Simulation summary

w-AlN, Ca_Al-Si_Al, charge +1, spin 1/2, about C1 symmetry, nucleus: Al with 4 N at 1.86 to 1.90 Å, 1.9 Å from the atom with the most spin, the higher in isotropic coupling's size of 2 such by PBEsol on HSE06 geometries (remark: the isotropic part lacks core polarization) -> ²⁷Al isotropic hyperfine coupling constant -19.9 MHz, axial part b of the aluminum-27 hyperfine interaction (A∥ = A_iso + 2b) 0.44 MHz
alpha-Al2O3 in R-3c, C_Al-Zr_Al, charge -1, spin 1/2, about C1 symmetry, nucleus: Al with 6 O at 1.81 to 2.04 Å, 3.13 Å from the atom with the most spin by PBEsol on HSE06 geometries (remark: this charge is never the stable one; the isotropic part lacks core polarization) -> ²⁷Al isotropic hyperfine coupling constant 22.4 MHz, axial part b of the aluminum-27 hyperfine interaction (A∥ = A_iso + 2b) 1.85 MHz